Simulation summary

Calculations on the reaction Al(CH3)2* → Al(CH3)* + CH3* on Rh(100) with rev-vdW-DF2 (remark: the saddle is mainly another motion than the bond's breaking) yield an Al-C bond length in the transition state (breaking bond) of 2.38 angstrom, a magnitude of the imaginary vibrational wavenumber at the saddle point, slab kept rigid of 60 cm-1, a net Bader charge on the adsorbate in the activated complex of 1.03 e and a zero-point energy correction to the forward activation energy of 0.01 eV. With rev-vdW-DF2, we obtain for the reaction AlH(CH3)2* → AlH(CH3)* + CH3* on Al/Sc-terminated Al3Sc(111) precovered with 2.5 acac per nm² (2.03 nm² cell, acac: acetylacetonate) an Al-C bond length in the transition state (breaking bond) of 2.66 angstrom, a magnitude of the imaginary vibrational wavenumber at the saddle point, slab kept rigid of 97 cm-1 and a zero-point energy correction to the forward activation energy of -0.01 eV. With rev-vdW-DF2, we obtain for the reaction Al(CH3CH(CH2)CH3)3Cl* + ZrCpCl2* → Al(CH3CH(CH2)CH3)2Cl* + Zr(CH3CH(CH2)CH3)CpCl2* on Al-terminated D023-ZrAl3(110) an Al-C bond length in the transition state (breaking bond) of 2.51 angstrom, a carbon-zirconium distance in the activated complex (bond being formed) of 2.59 angstrom, a magnitude of the imaginary vibrational wavenumber at the saddle point, slab kept rigid of 222 cm-1, a net Bader charge on the adsorbate in the activated complex of -1.15 e and a zero-point energy correction to the forward activation energy of 0.03 eV. Calculations on the reaction Al(Me-amd)(C2H5)* → Al(Me-amd)* + C2H5* on Al-terminated NiAl(100) (Me-amd: N,N'-dimethylacetamidinate) with rev-vdW-DF2 (remark: the barrier may be too low, as DFT didn't follow the whole path) yield an Al-C bond length in the transition state (breaking bond) of 2.70 angstrom, a magnitude of the imaginary vibrational wavenumber at the saddle point, slab kept rigid of 59 cm-1, a net Bader charge on the adsorbate in the activated complex of -2.65 e and a zero-point energy correction to the forward activation energy of -0.05 eV.